Simulation summary

At the DFT (r2SCAN) level, a neutral boron vacancy (V_B) in WB in C2/c, #15 (32-atom cell) shows a near-Fermi-level density of states (DOS, window half-width ≈ 0.4 eV) of 0.311 states/eV per atom.

According to DFT-PBE, Cu substituting for Cr in Mo3CrN4 in P-6m2 (1 in 4) has a near-Fermi-level density of states (DOS, window half-width ≈ 0.4 eV) of 0.484 states/eV per atom.